Calculated properties

HSE run on RbCuSi2 (space group P4_2/mmc) finished: ρ_calc = 1.885 g/cm^3, cell length a = 6.480 Å, Si-site bond distance averaged over the first neighbor shell = 2.059 Å